With r2SCAN+D3(BJ)+SOC, we obtain for Hf₂VSe₆ (R3̄, no. 148) a density of states N(E) averaged over approximately EF ± 0.4 eV of 0.449 states/eV per atom, a largest local spin magnetic moment μ_spin of 1.556 Bohr magnetons and a highest atom-resolved orbital moment mL in absolute value of 0.015 Bohr magnetons.

Calculations on a neutral Ru vacancy defect (Vac_Ru) in CrRuFeGe (R3m, no. 160) (supercell size: 32 atoms) with TM (remark: doubtful: the moment doesn't fit the electron count, so bands are partly filled on this k-mesh) yield a total spin magnetic moment of the cell of 0.605 Bohr magnetons and a largest local spin magnetic moment μ_spin of 1.998 Bohr magnetons.

Calculations on a Sb substitutional on Nb (Sb_Nb) in Ta₆Nb₂CN₃ (P2/m, no. 10) (1 in every 4 substituted) with HSE06 yield a substitutional energy of 4.29 eV.

Calculations on a Nb substitutional on Sc (Nb_Sc) (16-fold site) in Sc₃Pt₇Si₄ (P1̄, no. 2) (1 in every 6 substituted) with PBEsol yield a density of states N(E) averaged over approximately EF ± 0.4 eV of 0.479 states/eV per atom.